Computed values

| formula | space group | theory | result |
|---|---|---|---|
| CuSeO₃ | P2₁/c | DFT (r2SCAN) | electron mass parallel to the b-axis 3.3 m0; electron effective mass in a direction tilted 7 degrees from the c axis 9.1 m0; electron mass in a direction 7° away from the perpendicular to the b–c plane 29 m0 |
| Cs₂KBP₂ | C2/m | r²SCAN+rVV10 | electron mass in a direction 7° away from the perpendicular to the b–c plane 0.67 m0; electron mass parallel to the b-axis 0.77 m0; electron effective mass in a direction tilted 7 degrees from the c axis 3.4 m0 |